Calculated properties

r2SCAN+DMFT at 600 K with a fixed double counting, paramagnetic gives TaFeRuSi (space group F-43m) (double counting: fixed, bands: r2scan, kelvin: 600) a paramagnet's gap by DMFT of 0.0 eV, a paramagnet's largest lasting local moment along one axis by DMFT of 0.92 μB and a largest instantaneous local moment along one axis by DMFT of 1.79 μB.